Computed values

| Crystal | System | Method | Remark | log10 of the rate constant (s⁻¹) from an intermediate at 25 °C | log10 of the rate constant (s⁻¹) from an intermediate at 250 °C | log10 of the rate constant (s⁻¹) from an intermediate at 600 °C |
|---|---|---|---|---|---|---|
| Re(0001) with 1.0×10¹⁴ Br/cm² on its terrace | etch step *ReBr2 + *Br → ReBr3(g) (the Re is an adatom, and takes Br from the terrace), 1.05 nm² cell | transition-state theory on r2SCAN+rVV10 | not checked against measurements; the products lie above the transition state | -11.1 | -0.9 | 4.5 |